First-principles data

[DFT-r2SCAN] AlNi4Si3 (Pm), (011) surface, non-spin-polarized: specific surface energy = 1.74 J m-2
[DFT-r2SCAN] Al4IrRe (Cmmm): V/N = 14.0 Å3/atom
[DFT-r2SCAN] Ge2O7B2 (Cm): formation enthalpy = -2.08 eV atom⁻¹
[DFT-r2SCAN] Al2Ga2Co3 (R-3m): shear modulus = 79 GPa, E = 199 GPa
[HSEsol] InErCs2Br6 (P21/c): V/N = 38.8 Å3/atom
[r2SCAN+rVV10] Ru3YP4 (P-1): formation enthalpy = -0.79 eV atom⁻¹
[DFT-r2SCAN] Tl2RuLa5 (Pbam): theoretical band-gap energy = 0.00 eV
[r2SCAN+U] VTiZrO6 (P21/c) (remark: the magnetic order is undecided): maximum magnetic moment on an individual atom = 0.77 Bohr magnetons, Js = 0.12 T, E(lowest non-FM order) − E(FM) = 0.0 meV per magnetic atom
[DFT-r2SCAN] SrRa3Si2O8 (P-3m1): crystallographic density Dx = 6.70 g/cm^3, decomposition energy ΔEd (compound minus competing phases) = 19 meV per atom, cohesive energy = 5.91 eV atom⁻¹
[r2SCAN+rVV10] AsTeF (P-1): V/N = 23.8 Å3/atom
[DFT-r2SCAN] Co4LuGe2 (P42/mnm): magnetization M = 0.87 Bohr magnetons per atom
[r2SCAN+U] CuSiO3 (Pbcn) (remark: the magnetic order is undecided): magnetization M = 0.00 Bohr magnetons per atom
[r2SCAN+rVV10] In2PbSe4 (Pnma): formation enthalpy = -0.68 eV atom⁻¹
[r2SCAN+rVV10] C3Sb4 (P321): formation enthalpy = 0.01 eV atom⁻¹
[DFT-r2SCAN] NbSc3N4 (P-3m1): formation enthalpy = -2.02 eV atom⁻¹
[DFT-r2SCAN] Mo2Ni3N4 (R-3m): theoretical band-gap energy = 0.00 eV